{"compound": "SnSi7Ge8", "space_group": "P-4m2", "method": "PBEsol", "remark": "doubtful: the gap is so narrow that the bands may be inverted", "electron effective mass [m₀]": 0.29}
{"compound": "N8Si3Zr3", "space_group": "R3, rhombohedral", "method": "LDA", "electron effective mass [m₀]": 0.97}
{"compound": "AsGa2P", "space_group": "P-4m2, tetragonal", "method": "PBE", "electron effective mass [m₀]": 0.05}
{"compound": "Sr2GaSbO6", "space_group": "Fm-3m", "method": "rSCAN", "electron effective mass [m₀]": 0.22}
{"compound": "AlGa3O8Zn2", "space_group": "R-3m, rhombohedral", "system": "biaxially strained by +1.5% in the (0001) plane", "method": "PBEsol", "electron effective mass [m₀]": 0.25}
{"compound": "SnSiC2", "space_group": "P63mc", "method": "PBEsol", "electron effective mass [m₀]": 0.31}
{"compound": "HfO2", "space_group": "C2/m, monoclinic", "system": "biaxially strained by +1.6% in the (100) plane", "method": "vdW-DF2", "electron effective mass [m₀]": 1.93}
{"compound": "BaK2S2", "space_group": "P-3m1, trigonal", "method": "PBEsol", "electron effective mass [m₀]": 0.32}